DFT results

crystal & space group & functional & mean atomic volume of the structure optimised with a machine-learned potential and not with DFT [Å³ per atom] & E$_f$ (MLIP energy and geometry, not DFT-relaxed) [eV atom⁻¹] & machine-learned force field energy above the hull of competing phases (MLFF-optimised geometry, not optimised by DFT) [meV/atom] \\
\hline
orthorhombic Co$_4$Pd$_3$Cd$_3$Ga$_6$ & Pmmm, No. 47 & a learned potential, on a structure that the potential relaxed and DFT didn't & 14.14 & -0.362 & 79 \\
orthorhombic Y$_2$MoO$_5$ & Pnma, No. 62 & a learned potential, on a structure that the potential relaxed and DFT didn't & 13.73 & -3.122 & 189 \\
tetragonal LaY$_2$Al$_2$O$_6$N & I4mm, No. 107 & a learned potential, on a structure that the potential relaxed and DFT didn't & 11.02 & -3.426 & 75 \\
cubic Ni$_4$Zn$_3$Ge & Im$\bar{3}$m, No. 229 & a learned potential, on a structure that the potential relaxed and DFT didn't & 11.80 & -0.300 & 10 \\
hexagonal VW$_4$C$_5$ & P6$_3$/mmc, No. 194 & a learned potential, on a structure that the potential relaxed and DFT didn't & 10.00 & -0.215 & 43 \\
AgCd15Zn16Te31F & Cm & a learned potential, on a structure that the potential relaxed and DFT didn't & 30.78 & -0.560 & 36 \\
orthorhombic PdPtIn$_2$ & Cmcm, No. 63 & a learned potential, on a structure that the potential relaxed and DFT didn't & 17.77 & -0.534 & 47 \\
tetragonal Ag$_5$YF$_8$ & I$\bar{4}$, No. 82 & a learned potential, on a structure that the potential relaxed and DFT didn't & 13.45 & -2.016 & 11 \\
rhombohedral GdSn$_3$V$_8$O$_{27}$F & R$\bar{3}$, No. 148 & a learned potential, on a structure that the potential relaxed and DFT didn't & 17.50 & -2.307 & 101 \\
orthorhombic Sc$_6$Mg$_5$Si$_4$ & Immm, No. 71 & a learned potential, on a structure that the potential relaxed and DFT didn't & 20.67 & -0.351 & 179 \\
Na5Ca4V4O17 & I-4 & a learned potential, on a structure that the potential relaxed and DFT didn't & 13.28 & -2.669 & 37 \\
tetragonal AlTaSiN$_4$ & P4$_1$22, No. 91 & a learned potential, on a structure that the potential relaxed and DFT didn't & 9.85 & -1.030 & 259 \\
TiAu3 & I4/mmm & a learned potential, on a structure that the potential relaxed and DFT didn't & 16.47 & -0.301 & 55 \\
Na3Mo3Sb2As & Cmcm & a learned potential, on a structure that the potential relaxed and DFT didn't & 21.16 & -0.253 & 79 \\
monoclinic Na$_3$Bi$_2$O$_6$ & P2/c, No. 13 & a learned potential, on a structure that the potential relaxed and DFT didn't & 14.27 & -1.334 & 64 \\
tetragonal Mn$_{19}$ReN$_{20}$ & P4/mmm, No. 123 & a learned potential, on a structure that the potential relaxed and DFT didn't & 10.00 & -0.226 & 110 \\
tetragonal CsPt$_2$Ge & I4/mcm, No. 140 & a learned potential, on a structure that the potential relaxed and DFT didn't & 29.24 & -0.115 & 178 \\
tetragonal BaAu$_3$Ga$_4$ & P4/mmm, No. 123 & a learned potential, on a structure that the potential relaxed and DFT didn't & 20.93 & -0.456 & 5 \\
rhombohedral Ru$_3$PdGe$_4$ & R3, No. 146 & a learned potential, on a structure that the potential relaxed and DFT didn't & 14.23 & -0.317 & 88 \\
tetragonal NaPd$_2$Be & P4/mmm, No. 123 & a learned potential, on a structure that the potential relaxed and DFT didn't & 14.19 & -0.336 & 66 \\
orthorhombic HgZn$_2$BeO$_4$ & Pmn2$_1$, No. 31 & a learned potential, on a structure that the potential relaxed and DFT didn't & 11.25 & -1.726 & 75 \\
monoclinic NaY$_7$Ag$_2$Si$_6$As$_4$ & Cm, No. 8 & a learned potential, on a structure that the potential relaxed and DFT didn't & 21.62 & -0.939 & 67 \\
orthorhombic Ca$_5$Nd$_4$Ge$_{10}$ & Amm2, No. 38 & a learned potential, on a structure that the potential relaxed and DFT didn't & 23.94 & -0.721 & 40 \\
trigonal Mg$_2$Zr$_7$P$_9$ & P$\bar{3}$1m, No. 162 & a learned potential, on a structure that the potential relaxed and DFT didn't & 18.26 & -1.317 & 31 \\
tetragonal LiHgSbTe$_4$ & I$\bar{4}$, No. 82 & a learned potential, on a structure that the potential relaxed and DFT didn't & 32.09 & -0.249 & 113 \\
tetragonal BaCu$_6$Al$_5$ & I$\bar{4}$2d, No. 122 & a learned potential, on a structure that the potential relaxed and DFT didn't & 15.59 & -0.249 & 9 \\
MgZr12CdC6Te4 & P-6 & a learned potential, on a structure that the potential relaxed and DFT didn't & 17.85 & -0.913 & 32 \\
monoclinic Ba$_{15}$GdSc$_{16}$O$_{39}$N & Pm, No. 6 & a learned potential, on a structure that the potential relaxed and DFT didn't & 15.34 & -3.468 & 53 \\
trigonal RbSrBiF$_6$ & P3m1, No. 156 & a learned potential, on a structure that the potential relaxed and DFT didn't & 17.54 & -3.090 & 77 \\
NaBiCu23As7S32 & P-42m & a learned potential, on a structure that the potential relaxed and DFT didn't & 18.51 & -0.300 & 25 \\
hexagonal In$_2$Nb$_3$O$_6$ & P$\bar{6}$2m, No. 189 & a learned potential, on a structure that the potential relaxed and DFT didn't & 13.83 & -2.102 & 163 \\
trigonal ScHf$_2$N & P3m1, No. 156 & a learned potential, on a structure that the potential relaxed and DFT didn't & 16.95 & -1.040 & 34 \\